crystal; symmetry; theory; E_surf [J/m²]
(10-13) trigonal Hf1 In1 N1 Ti1 surface; P-3m1; r2SCAN; 1.66